Simulation summary

[SevenNet-0 (machine-learned potential)] InGa5P6 (space group R3): formation energy = -0.4 eV per atom
[GGA-PBE] ordered Cd0.875Zn0.125S0.5Te0.5 (space group R3m, #160): formation energy = -0.5 eV per atom
[GGA-PBE] AsCd3P (space group Cmme, #67): formation energy = 0.1 eV per atom
[GGA-PBEsol] Re3B (space group Cmcm): formation energy = -0.2 eV per atom
[GGA-PBEsol] CaHfO6PbSn (space group F-43m, #216): formation energy = -2.4 eV per atom
[GGA-PBEsol] CdPb2Se3 (space group P-3m1, #164): formation energy = -0.5 eV per atom
[GGA-PBEsol] AlO3Y (space group Imma, #74): formation energy = -3.4 eV per atom; vs experiment: AlO3Y (perovskite, Pnma): formation enthalpy = -1813.4 kJ/mol, or -3.7589 eV/atom (298 K)
[GGA-PBE] AlO3Sc (space group R3m, #160): formation energy = -2.9 eV per atom
[GGA-PBEsol] beta-tridymite O2Si (space group P63/mmc, #194): formation energy = -2.9 eV per atom; vs experiment: O2Si (phase not stated): formation enthalpy = -910.9 kJ/mol, or -3.147 eV/atom (298.15 K, solid)
[GGA-PBEsol] CoFeMn2 (space group P4/mmm, #123): formation energy = 0.1 eV per atom
[GGA-PBEsol] ordered PbHf0.5Ti0.5O3 (space group R3m, #160): formation energy = -2.5 eV per atom
[GGA-PBE] CrMnP2 (space group P-3m1): formation energy = -0.5 eV per atom